Simulation summary

* Ir3Fe [#194]: GGA-PBEsol (remark: not the ground state) total magnetic moment per atom 0.63 μB per atom
* PbCa3Se4 [#74]: PET-OMat-S (machine-learned potential) enthalpy of formation -1.65 eV per atom
* Li4NCl [#166], (10-10) biaxial strain, ε = +1.5%: WC mean atomic volume 13.0 A^3/atom
* MoTi3C4 [#139]: r2SCAN+SOC enthalpy of formation -0.84 eV per atom